Computed values

## monoclinic indium monoselenide
LDA results
G_VRH: 22.01 GPa
E_VRH: 56.98 GPa
polycrystalline Poisson's ratio ν (Hill average): 0.294

## TaTi2PdSi4 (space group Pmmm), at 5 GPa
PBEsol results
unit-cell edge length a: 3.641 Å
unit-cell parameter b: 4.277 Å
c-axis lattice parameter: 7.188 Å
theoretical density: 7.350 g/cm^3
average nearest-neighbor distance ⟨d_NN⟩: 2.541 Å
smallest first-neighbour distance of silicon: 2.522 Å

## TiNbCo3Al3 (space group P-4m2)
PBEsol results
theoretical density: 6.247 g/cm^3
average nearest-neighbor distance ⟨d_NN⟩: 2.606 Å
unit-cell edge length a: 3.685 Å
c-axis lattice parameter: 7.801 Å
mean distance d_avg of the 12 nearest atoms from the Nb site: 2.683 Å

## Pt3S2Se4 (space group C2/m, monoclinic)
optB88-vdW results
remark: doubtful: it relaxed to a cell whose proportions differ from the given one's by over 8%
G_VRH: 30.86 GPa
E_VRH: 75.95 GPa
polycrystalline Poisson's ratio ν (Hill average): 0.231
speed of sound (longitudinal, polycrystalline): 3.228 km s⁻¹
polycrystalline transverse sound velocity: 1.910 km s⁻¹
Debye temperature (elastic): 228.1 K